First-principles data

Compound & Symmetry & System & Theory & Remark & Franck–Condon relaxation energy in charge state 0 after a vertical transition from charge state -1 [eV] & Huang–Rhys factor in charge state 0, starting from the geometry of charge state -1 & Accepting-mode phonon energy ħΩ for charge state 0, along the 0/-1 configuration coordinate [meV] & Franck–Condon relaxation energy in charge state -1 after a vertical transition from charge state 0 [eV] & Huang–Rhys factor in charge state -1, starting from the geometry of charge state 0 & Accepting-mode phonon energy ħΩ for charge state -1, along the 0/-1 configuration coordinate [meV] \\
\hline
MgO & Fm-3m & Fe on Mg's site, net spin 4 μB at charge 0 and 3 μB at charge -1 & HSE06 & such values missed their lab check & 1.25 & 16 & 71 & 1.23 & 16 & 69 \\
diamond (carbon) & - & Li at a substitutional site, net magnetization 3 μB (q = 0), 2 μB (q = -1) & DD-r2SCAN & the spin is unsure; such values missed their lab check & 0.22 & 3.2 & 69 & 0.23 & 3.6 & 63 \\